First-principles data

crystal  case  functional  remark  binding energy offset of the tantalum 4f7/2 photoemission peak from the substrate's own peak [eV]  initial-state Ta 4f7/2 chemical shift referenced to the substrate signal [eV]  final-state term of ΔEB(Ta 4f7/2) relative to the substrate peak [eV]
a-Ta2O5 (4.7 OH/nm²)  surface Ta atom (bonded to 5 O, and to N of the adsorbate; 3.7 Å below the adsorbate-free surface's top heavy atom) beside the adsorbed product of the step O-Ti(NMe2)3* + H2O → O-Ti(NMe2)2(OH)* + HNMe2 (earlier: Ti(NMe2)4 binds at O-H and loses NMe2 as HNMe2), adsorbate coverage of 0.79 per nm²  r2SCAN ΔSCF on r2SCAN+rVV10 geometries  its lab check passed, but had no case like this; one small patch, and a learned potential made the glass; the surface is metastable, as it has a lower form; the product may have lower forms; less sure for a transition metal in a compound  -0.36  -0.23  -0.13